MACE-MPA-0 (machine-learned potential) run on orthorhombic barium strontium oxide BaSr₃O₄ (space group Amm2, no. 38) (remark: doubtful: the cell and its end members may not have kept one structure) finished: excess enthalpy over a mechanical mixture of P42/mnm BaO and P42/mnm SrO = 6.674 meV/atom
LDA run on orthorhombic barium strontium oxide BaSrO₂ (space group Cmmm, no. 65) (remark: doubtful: it includes the strain energy of another functional's geometry) finished: excess enthalpy over a mechanical mixture of P42/mnm BaO and P42/mnm SrO = 5.869 meV/atom